Calculated properties

## IGZO in No. 160, Au_Zn, on 1 of 4 sublattice sites
mBEEF results
total spin moment ms of the cell: 1 μB
largest atomic spin magnetic moment: 0.481 μB

## GdRhSi in Pnma, (110) surface, 7.3 Å film
HISS results
remark: doubtful: it includes the strain energy of another functional's geometry
γ_surf: 1.8 J m-2

## Sr3ScRhO6 in No. 167, La_Sr, on 1 of 12 sublattice sites
HLE16 results
calculated largest energy gap near the Fermi level: 1.501 eV
calculated energy gap between occupied and unoccupied states: 0.025 eV

## Hf3Ru2Ir in No. 123
PET-OMat-S (machine-learned potential) results
C44: 75.05 GPa
VRH Poisson's ratio: 0.328
isotropic aggregate VP: 4.455 km s⁻¹
transverse wave speed cT in a polycrystalline solid: 2.254 km s⁻¹
Debye temperature from elastic constants: 291.3 K